unsupported (101) nanosheet comprising 6 cationic layers of t-HfO<sub>2</sub> (P42/nmc), indexed on a 3.6 × 3.6 × 5.2 Å cell, bare, doped with 1 Ca for Hf and 1 O vacancy per 45 Å² cell, dopants in the outermost cation layer by PBEsol on r2SCAN+rVV10 geometries (remark: the same calculation in r2SCAN+rVV10 missed its lab check; includes the doped film's leaving its phase; the doped film is only metastable with the dopants in the middle) → segregation energy from the film's middle (negative if favorable) -2.180 eV per Ca